{"compound": "monolayer α-In2Se3-type AlGaSe3 whose planes run Se, Al, Se, Ga, Se from the bottom", "system": "the polar form is the one with its fourfold metal below, in a form with sixfold metals and the middle anion off-centre, on the polar form's lattice", "method": "PBEsol", "remark": "not checked against measurements", "ΔE relative to the polar phase [meV per 5-atom cell]": -88.91}
{"compound": "monolayer α-In2Se3-type AlInSe3 whose planes run Se, Al, Se, In, Se from the bottom", "system": "the polar form is the one with its fourfold metal below, in a form with sixfold metals and the middle anion centred (AbCaB), on the polar form's lattice", "method": "PBEsol", "remark": "not checked against measurements", "ΔE relative to the polar phase [meV per 5-atom cell]": 147.35}